{"compound": "Sb2B3N5", "space_group": "R3m, rhombohedral", "method": "PBEsol", "mean density of states in a window of roughly ±0.2 eV centred on EF [states/eV per atom]": 0.275}
{"compound": "Sn3Gd", "space_group": "P4/mmm, tetragonal", "method": "r2SCAN", "computed band gap [eV]": 0.0}
{"compound": "W2MoSe6", "system": "2D slab", "method": "GLLB-SC", "computed band gap [eV]": 2.1}
{"compound": "SnGe7", "space_group": "Pmm2", "method": "PET-MAD-S 1.6 (machine-learned potential)", "formation energy [eV atom⁻¹]": 0.0}
{"compound": "BiSbSeTe2", "system": "2D slab, +3% in-plane biaxial strain", "method": "r²SCAN+D3(BJ)", "directionally averaged hole effective mass (harmonic mean) [mₑ]": 0.592, "strain energy Es [meV atom⁻¹]": 13.93, "avg. in-plane σ2D (tension > 0) [N/m]": 2.315}
{"compound": "CuAgBr2", "space_group": "R3m, rhombohedral", "system": "+0.75% [0001] uniaxial strain", "method": "GFN1-xTB (tight binding)", "remark": "doubtful", "directionally averaged hole effective mass (harmonic mean) [mₑ]": 2.587}
{"compound": "Ga4AgAu", "space_group": "Pmn2_1, orthorhombic", "system": "+1.6% isotropic strain within the (010) plane", "method": "PBEsol", "volume [Å³ per atom]": 18}
{"compound": "TiSiO4", "space_group": "Cmmm, orthorhombic", "system": "-1.5% isotropic strain within the (001) plane", "method": "PBEsol", "remark": "doubtful", "average electronic part of the relative permittivity": 5.682}
{"compound": "CuCo5", "space_group": "P-62m, hexagonal", "system": "+3.6% [1-100] uniaxial strain, lateral dimensions fixed", "method": "vdW-DF2", "mean density of states in a window of roughly ±0.2 eV centred on EF [states/eV per atom]": 0.757, "near-EF spin polarization [%]": -62.01, "highest spin moment of any atom [μ_B]": 1.618}
{"compound": "LaScSi2O7", "space_group": "C2, monoclinic", "method": "PBE", "CBM effective mass [mₑ]": 2.13}
{"compound": "TaWMo2N4", "space_group": "P3m1", "system": "-0.5% uniaxial strain along [0001]", "method": "PBEsol", "mean ε_trans [%]": 0.130}
{"compound": "Cd5ZnS5Se", "space_group": "P2", "system": "+1.5% uniaxial strain along [001]", "method": "LDA", "computed direct band gap [eV]": 0.799}
{"compound": "PtZrGe", "space_group": "F-43m, cubic", "system": "pressure: 4 GPa", "method": "PBE0", "computed direct band gap [eV]": 3.254}
{"compound": "Al2In2S5O", "space_group": "C2, monoclinic", "system": "+1% [100] uniaxial strain", "method": "PBEsol", "longest Al bond length in the first coordination shell [Å]": 2.042, "mean ε_trans [%]": -0.327}
{"compound": "In2SeS", "system": "sheet", "method": "PBEsol", "computed band gap [eV]": 1.8}
{"compound": "TiCoNi2Al2", "space_group": "Amm2", "system": "+0.8% uniaxial strain along [010]", "method": "r2SCAN", "volume [Å³ per atom]": 12}